Simulation summary

At the PBEsol level, neutral As on the Ga site in InGa₂AlAs₄ [C2/m] (32-atom cell) shows a DOS within ~0.4 eV of EF of 0.375 states/eV per atom. At the r²SCAN level, N substituting for B in ThRh2B2C [I4/mmm] (1 in 10) shows a DOS within ~0.4 eV of EF of 0.251 states/eV per atom.